W$_2$HfVS$_8$ (Pmm2) by MACE-MPA-0 (machine-learned potential) (remark: doubtful: it includes the strain energy of another functional's geometry) → formation energy -0.9 eV atom⁻¹
Ni$_4$Co$_4$CN (P4/mmm) by PBEsol → formation energy 0.2 eV atom⁻¹
HfZr$_2$Ti$_3$N$_6$ (Cm) by WC (remark: doubtful: it includes the strain energy of another functional's geometry) → formation energy -1.9 eV atom⁻¹
LiAgGeO3 (Pmm2) by MACE-MPA-0 (machine-learned potential) → formation energy -1.4 eV atom⁻¹